## monoclinic HfO2(-111) fluorinated to 18.3 F atoms/nm², surface Hf atom (bonded to 4 F and 4 O; 2.2 Å below the adsorbate-free surface's top heavy atom) beside intact adsorbed W(CO)6, coverage 0.76 per nm²
r2SCAN ΔSCF on r2SCAN+rVV10 geometries results
remark: its lab check passed, but had no case like this; the surface is metastable, as it has a lower form; a bond of the surface opens; less sure, as electrons probably drifted into a level that the hole pulls down; less sure for a transition metal in a compound
Hf 4f7/2 chemical shift referenced to the substrate's own Hf 4f7/2 line: 0.98 eV
final-state contribution to the Hf 4f7/2 core-level shift relative to the substrate peak: 0.33 eV